* Mg2Ge5N8 (P2_1/m, no. 11): DFT-HSE06 theoretical band gap 3.3 eV
* SnIn3ZnP5 (C222, no. 21): DFT-HSE06 theoretical band gap 1.4 eV